Simulation summary

Calculations on Al-site Rh in cubic AlP with hybrid DFT (HSE06) yield a minimum stable charge state of -1 e.